Calculated properties

BrFPb (space group P4/nmm), I at the Br position (IBr), 1-in-8 replacement / SCAN (remark: doubtful: it includes the strain energy of another functional's geometry) / substitution energy: 0.69 eV
C15 Au2Na, Pb at the Na position (PbNa), 1-in-8 replacement / PBE / substitution energy: 1.07 eV
KRbSn2O3 (space group R-3m), Sb substituting for Sn, 1 in 8 / PBEsol / substitution energy: 1.28 eV
WMo3N4 (space group P-3m1), C substituting for N (next to 6 Mo), 1 in 16 / WC (remark: doubtful: it includes the strain energy of another functional's geometry) / substitution energy: 0.87 eV
Ca2BiNbO6 (space group Amm2), La substituting for Ca, 1 in 8 / PBEsol / substitution energy: -0.26 eV
MnO2 (space group P42nm), N at the O position (NO), 1-in-24 replacement / PBE / substitution energy: 3.44 eV
C2HfN3Zr4 (space group Cm), B at the C position (BC) (site 1 of 2), 1-in-6 replacement / PBE (remark: doubtful: it includes the strain energy of another functional's geometry) / substitution energy: 1.06 eV
C2HfSi (space group P3m1), P at the C position (PC) (next to 1 Hf and 3 Si), 1-in-18 replacement / PBEsol / substitution energy: -0.98 eV